| Compound | Space group | Functional | per-atom electron population of the occupied Zr(4d) states | Occupied Zr 4d band center relative to the Fermi level [eV] | per-atom electron population of the occupied Ta(5d) states | Occupied Ta 5d band center relative to the Fermi level [eV] | per-atom electron population of the occupied Ni(3d) states | Occupied Ni 3d band center relative to the Fermi level [eV] |
|---|---|---|---|---|---|---|---|---|
| orthorhombic ZrTaNi2 | Amm2 | r2SCAN | 3.2 | -2.61 | 4.0 | -2.59 | 8.7 | -2.74 |